Formula & System & Theory & Remark & Unpaired electrons (charge +2) & Unpaired electrons (charge +1) & Unpaired electrons (charge 0) & Unpaired electrons (charge -1) & Local moment on the Mn atom (charge +2, in its PAW sphere) [μB] & Local moment on the Mn atom (charge 0, in its PAW sphere) [μB] \\
\hline
4H-SiC & Mn$_{\mathrm{i}}$ & r²SCAN & a lower state may be missing & 1 & 0.0 & 3 & 2 & 0.90 & 2.17 \\